Mg2LaNi9 (space group R-3m), -1% biaxial strain in the (0001) plane / PBEsol / strain normal to the (0001) plane 0.636 %
Cd2AlIn3O8 (space group R-3m), +3.6% biaxial strain in the (0001) plane / PBE / strain normal to the (0001) plane -2.771 %
Ni2Cu5 (space group R-3m), +1.2% biaxial strain in the (0001) plane / LDA / strain normal to the (0001) plane -0.882 %
hexagonal Hf3CN2 (space group P6_322), +2.4% biaxial strain parallel to (0001) / r2SCAN / strain normal to the (0001) plane -0.705 %